Simulation summary

PET-OMat-S (machine-learned potential) gives the neutral B_i defect in tetragonal GaPd4Y5 in P4/mmm (40 atoms per supercell, pure elements as reference) a defect formation energy of 0.97 eV.
GGA-PBEsol gives the (11-20) surface of HgSbAs in R3m (7.8 Å film) a surface energy γ of 0.29 J/m^2.